Calculated properties

With PBEsol, we obtain for Cu substituting for Si at the (114)[1-10] symmetric tilt grain boundary in C11b WSi2 (one solute atom per 0.82 nm²) (remark: not checked against measurements) a segregation energy from a substitutional site in bulk WSi2 (negative if bound) (most stable site) of -1.15 eV.